Calculations on Ti2IrCuSn2 [I-42d] with r²SCAN yield a formation energy of -0.5 eV per atom. Calculations on the −0.5%-strained surface with H3CO–Si(O)(O)–Si–PH2 dimers with r²SCAN ΔSCF with a full core hole yield a Si 2p binding energy shift of the left atom of 2.59 eV and a Si 2p core-level shift of the right atom of 0.50 eV. Calculations on PbBr4 [P-1] with r²SCAN+rVV10 yield a density ρ of 5.29 g/cm3 and a cohesive energy of the solid of 2.40 eV per atom. Calculations on L21 Fe2TiSi with GGA-PBEsol yield a density ρ of 7.00 g/cm3. Calculations on In4P3As grown cation-first on GaInAs2 that is strained by +0.25% with PBE (remark: positive if it keeps its carrier in the second material) yield a ΔEv of 0.284 eV and a CBO of 0.293 eV. Calculations on NdRhSi3 [I4mm] with r²SCAN (remark: 4f moments left out) yield a total magnetic moment per atom of 0.0 μB/atom. With DD-r²SCANH, we obtain for BOCl [Pca21] an Eg^dir − Eg (DD-r2SCANH) of 0.09 eV. With r²SCAN, we obtain for YNi4Cu [P6/mmm] a V/N of 13 Å3/atom. Calculations on LiAl3Ti2O9 [P-3] with GGA-PBEsol yield a V/N of 9 Å3/atom. Calculations on InOBr [Pmmn] with r²SCAN yield a mh* along the heaviest direction of 5.12 m₀, a splitting between the top two valence bands at the VBM of 0.15 eV, a closest approach in energy of the next band to the lowest conduction band in the vicinity of the CBM of 2.44 eV and a smallest separation ΔE_min to the next band for near-edge hole states of 0.00 eV. With r²SCAN, we obtain for CaSc3Ge4 [Pmm2] a formation energy of -0.8 eV per atom. Calculations on AgCuZnI4 [I-4] with r²SCAN yield a total magnetic moment per atom of 0.0 μB/atom.